Computed values

Crystal  Space group  Functional  Formation energy [eV per atom]
CsNaWCl6  #149  r2SCAN+rVV10  -1.50